Calculated properties

At the PET-OMat-S (machine-learned potential) level, Ni₄Al₃ [I4/mmm] shows an energy of formation of -0.41 eV/atom.
According to DFT-HSE06, In₄Al₂P₃Sb₂As [R3] (-0.75% biaxial strain in the (10-10) plane) has a computed smallest direct gap of 0.510 eV, an energy relative to the unstrained cell of 1.239 meV/atom and a mean in-plane stress, positive in tension of -0.948 GPa.
According to DFT-PBEsol, Mo3Pt5 [Pbam] has a volume of 15.0 Å³/atom.
According to DFT-PBEsol, GdPd₂Ga₃ [P6/mmm] has an energy of formation of -0.78 eV/atom.